{"formula": "(101)-oriented alpha-cristobalite SiO₂ with a silanol number of 4.9 OH/nm2 (all single silanols)", "case": "reaction O-WF4(OH)* + H2O → O-WF3(OH)2* + HF (co-reactant's ligand exchange; following O-H* + WF6 → O-WF5* + HF and then O-WF5* + H2O → O-WF4(OH)* + HF; the grafted W is bonded to one O of the surface), 1.63 nm² supercell", "xc": "HSE06-D3(BJ)//r²SCAN+rVV10 with a ωB97M-V cluster correction", "remark": "r2SCAN+rVV10 missed its lab check on barriers", "activation energy from the adsorbed state [eV]": 1.38, "TS energy relative to isolated reactants [eV]": 0.56, "reverse activation energy relative to the adsorbed products [eV]": 0.72}
{"formula": "diamond-cubic germanium", "case": "C–F complex (C_{Ge}–Fᵢ), at the measured lattice, charge -1, C2v symmetry, local vibrational mode: the highest of 3", "xc": "GGA-PBEsol", "remark": "the cell may be too small", "harmonic vibrational frequency (64-site supercell, single k-point) [cm⁻¹]": 547}
{"formula": "the reaction Ti(CH3)2Cp2* → Ti(CH3)Cp2* + CH3* on Si-terminated C54-TiSi2(111) precovered with 2.8 (Cp) per nm²", "case": "1.82 nm² cell", "xc": "r²SCAN+rVV10//rev-vdW-DF2", "remark": "the same calculation in rev-vdW-DF2 missed its lab check on clean surfaces' barriers; any barrier to entering the layer is left out; no saddle, and the path may rise further", "E_max(proposed path) − E(gas-phase reactant) [eV]": -0.63}
{"formula": "bare (110) face of In₀.₅Ga₀.₅As", "case": "surface In atom (bonded to 2 As, and to F and Cl of the adsorbate; 0.7 Å below the adsorbate-free surface's top heavy atom) beside reacted ClF3 (split into Cl (on As and In), F (on Ga), F (on In) and F (on Ga and In)), adsorbed at a surface density of 0.69 × 10¹⁴ per cm²", "xc": "PBEsol ΔSCF on r²SCAN+rVV10 geometries", "remark": "its lab check passed, but had no case like this; the alloy is an ordered stand-in; its calibration, in a metal, may not carry over; other products may be lower", "In 3d5/2 core ionization energy (relative to the vacuum level of the surface with no adsorbate, calibrated using one experimental peak) [eV]": 449.42}
{"formula": "non-crystalline WO₃", "case": "reaction W-O + HCl → W-Cl + H-O of one molecule with one W-O bond, transition state for attack on a representative 1.81 Å W–O bond, attacked W coordinated by 4 O, leaving O by 2 W at 124° to that bond", "xc": "r²SCAN+rVV10", "remark": "a learned potential made the glass; its cells are open ones, with large voids; the attacked bond doesn't fully break", "net Bader charge of the tungsten atom under attack [e]": 2.89, "atoms-in-molecules (AIM) net charge of the leaving oxygen [e]": -1.17, "Bader charge q of the Cl from the incoming molecule [e]": -0.48, "q_Bader(transferred H) [e]": 0.51}
{"formula": "monoclinic HfO₂(-111) with a hydroxylated surface of 2.3 μ1-OH and 2.3 bridging OH per nm², in which 3.1 OH per nm² were replaced by Cl", "case": "recoil ejection of HfCl2 from the surface, single trajectory, E_recoil = 18.42 eV, HfCl₂ with its bridging ligands kicked collectively along the outward normal, 5 Hf–O + 3 Cl–Hf bonds to the surface, Hf depth 1.83 Å below the top atom, cell area 1.31 nm², 0 K, leaving fragment = kicked atoms + ligands still attached − any lost", "xc": "r²SCAN molecular dynamics", "M_frag (atomic spheres) at 152.8 fs [μ_B]": 0.00, "M_frag (atomic spheres) at 203.8 fs [μ_B]": 0.00, "M_frag (atomic spheres) at 268.3 fs [μ_B]": 0.00}
{"formula": "surface reaction NH₃* + O* ⟶ NH₂* + OH* on the Ir(100) slab", "xc": "r²SCAN+rVV10//rev-vdW-DF2", "remark": "not checked against measurements", "reaction energy at infinite separation of the adsorbed species [eV]": -0.47}
{"formula": "O_i near the o-Hf₀.₅Zr₀.₅O₂(100)/a-SiO₂ interface", "case": "1.3 Å from interface 1 on the a-SiO₂ side, q = 0: 1 O + 1 Si neighbours, q = -2: 1 Hf + 1 Si neighbours", "xc": "HSE06", "remark": "one site in one model; a metastable level; this method missed its lab check; includes rebonding", "ε_vert(-1 → -2) − E_VBM(orthorhombic Hf₀.₅Zr₀.₅O₂) [eV]": 3.93, "E_relax after vertical transition (-1 → -2) [eV]": 2.38, "ΔQ between the relaxed geometries of charge states -1 and -2 [amu^½ Å]": 6.5}